DFT results

| crystal | symmetry | system | theory | remark | result |
|---|---|---|---|---|---|
| Pb₃CdSn₂S₆ (lead cadmium tin sulfide) | P1̄, #2 | - | HSE06 | - | calculated widest band gap in the vicinity of the Fermi level 0.674 eV; calculated energy of the lowest unoccupied state relative to the highest occupied state 0.674 eV |
| intermetallic Pt₂Au | I4/mmm, #139 | - | HSEsol | - | electronic density of states near the Fermi level (within about 0.2 eV) 0.884 states/eV per atom; avg. Fermi velocity vF 4.784 10⁵ m/s |
| Sc₃Al₃N₂O₆ | C2/m, #12 | neutral vacancy on the N sublattice, 28-atom simulation cell, with respect to the elemental phases | MS2 | doubtful: it includes the strain energy of another functional's geometry | formation energy 4.26 eV |
| KMnSbI₆ | P312, #149 | - | r2SCAN | - | formation enthalpy -0.97 eV/atom |
| YTiGe (yttrium titanium germanide) | I4/mmm, #139 | neutral Ti on the Y site, 30 atoms/cell | PBEsol | - | electronic density of states near the Fermi level (within about 0.4 eV) 1.131 states/eV per atom; degree of spin polarisation around EF -6.27 %; net spin magnetization integrated over the cell 11.38 μ_B; largest on-site spin moment 0.712 μ_B |
| intermetallic LaCo₂ | P6/mmm, #191 | (112̄0) surface, film 3.9 angstroms in thickness | PBEsol | - | net spin moment 0.75 μB/atom |
| NbCrGaC (niobium chromium gallium carbide) | P6₃mc, #186 | (112̄0) surface, film 4.5 angstroms in thickness | PBEsol | - | specific surface energy 2.60 J/m2 |
| intermetallic Ni₉Hf₇Ti₂ | Cm, #8 | - | PBEsol | - | electronic density of states near the Fermi level (within about 0.4 eV) 1.026 states/eV per atom |
| wolframite-type GaTaO₄ | P2/c, #13 | Na replacing Ga, on 1 of 4 sublattice sites | r2SCAN | - | cell parameter a 4.609 Å; lattice parameter b 5.708 Å; lattice parameter c 5.058 Å; mean distance between the dopant and its 6 nearest neighbours 2.245 Å; relative variation of the volume per atom 4.613 % |
| Sc₂HfGe₂ (scandium hafnium germanide) | P4/mbm, #127 | (100) surface, film 7.1 angstroms in thickness | r2SCAN | - | specific surface energy 1.94 J/m2 |
| HfAsP | P4/nmm, #129 | - | HSE06 | - | calculated band gap 0.00 eV |
| intermetallic Ta₃NbW₃ | Amm2, #38 | - | r2SCAN | - | calculated band gap 0.00 eV |